First-principles data

formula	case	theory	zero-point energy correction to the reaction energy, from separated reactants to product [eV]
H-terminated Si(100)-(2×1), one H per dimer atom	etch step F2(g) → F (on a further Si and a further Si) + F (on the site's own Si), with the surface's Si-Si parted (the first reaction of F2 near the Si-Si dimer bond of (*Ge)2(*SiH)SiH; Ge in place of two of the site's Si neighbours), surface unit cell of 1.18 nm²	r²SCAN+rVV10	0.05